1. Zr₂TiV₆Mn₃ (Immm, orthorhombic): r2SCAN volume 14 Å³/atom